Ge2S2TeSe [Pmc21] by r²SCAN+D3(BJ) => computed energy gap 0.00 eV
Sr2ScTaO6 [P4/mmm], on the lattice of Ba2ScTaO6 by HSE03 => computed energy gap 2.42 eV
GeS2 [P42/nmc], +1% uniaxial strain along [001] by r²SCAN0 => computed energy gap 3.33 eV; vs measured: unstrained GeS2 (amorphous): optical gap = 3.07 eV (298 K, Tauc gap)
triclinic La4Y2Ge3Se3 [P-1, triclinic] by DFT (r2SCAN) => computed energy gap 0.00 eV
trigonal Cs2LiCrH6 [P-3m1, trigonal], spins alternating (10-10) planes by hybrid DFT (HSE06) => computed energy gap 4.79 eV
C18H12F4 [P-1], -1% uniaxial strain along [010] by DFT (LDA) => computed energy gap 1.59 eV
trigonal Ir2Co7Ni [P3m1, trigonal], at 20 GPa by DFT (r2SCAN) => computed energy gap 0.00 eV
wolframite-type indium vanadate, +2.4% biaxial strain in the (001) plane, other dimensions held by DFT (PBEsol) => computed energy gap 1.59 eV
tetragonal Ge5S2SeTe2 [I4mm, tetragonal] by DFT (r2SCAN) => computed energy gap 0.42 eV
cubic RuIr3 [Pm-3m, cubic], on the lattice of FeIr3 by HSE03 => computed energy gap 0.00 eV
PbSnS2 [P-1] by rev-vdW-DF2 => computed energy gap 0.74 eV; vs measured: PbSnS2 (Pnma): optical gap = 1.05 eV
orthorhombic Hf3TaSiGe [Aem2, orthorhombic] by optB86b-vdW => computed energy gap 0.00 eV